Computed values

compound  space group  theory  spectral position of the reflectivity minimum [nm]  reflectance at the dip minimum [%]
Co$_{3}$FeS$_{4}$  P$\bar{4}$3m  r2SCAN  520  28
SrZn$_{2}$Ga$_{2}$  I4/mmm  r2SCAN  630  40
NiS2  P21/c  r2SCAN+rVV10  470  33
Ba$_{2}$PtIn$_{2}$  C2/m  r2SCAN  430  40
Co3Ni2  R-3m  r2SCAN  490  60
Sc$_{3}$Ru$_{3}$Ge$_{2}$B  P$\bar{6}$2m  r2SCAN  500  47
ZrCoAl3  Pnma  r2SCAN  570  44
Ba$_{3}$Ga$_{5}$  Cmcm  r2SCAN  570  45
Cr3FeAl2  P4mm  r2SCAN  690  49
Sr$_{3}$Ca$_{4}$Sn$_{3}$N$_{2}$  Cmmm  r2SCAN  690  36
Sc$_{3}$Ru$_{2}$PtGa$_{3}$  P$\bar{6}$2m  r2SCAN  610  44
Y$_{2}$Rh$_{5}$InGe$_{2}$  P4/mbm  r2SCAN  400  39